First-principles data

## sapphire (Al2O3), pair made of Ga substituting for Al and a missing O atom, q = 0
r2SCAN meta-GGA results
avg. Bader charge (2 Al sites, 2.3 Å from defect center): 2.46 e
avg. Bader charge (4 O sites, 2.4 Å from defect center): -1.60 e
Al Bader charge (one atom, 2.5 Å from the defect center): 2.49 e
O Bader charge (one atom, 2.7 Å from the defect center): -1.70 e
avg. Bader charge (2 O sites, 2.8 Å from defect center): -1.69 e
O Bader charge (one atom, 3.0 Å from the defect center): -1.69 e

## wurtzite AlN (P63mc), vacancy of N, charge +1
r2SCAN meta-GGA results
remark: the vacancy's electrons may be shared out unevenly
net Bader charge of one aluminum atom located 1.9 Å from the center of the defect, for the lower-valued of 2 kinds of site there: 1.81 e
mean Bader charge on the 2 Al atoms in the higher-valued of 2 groups at 1.9 Å from the defect centre: 1.98 e
Al Bader charge (one atom, 2.0 Å from the defect center): 2.13 e
avg. Bader charge (11 N sites, 3.1 Å from defect center): -2.40 e
Al Bader charge (one atom, 3.1 Å from the defect center): 2.40 e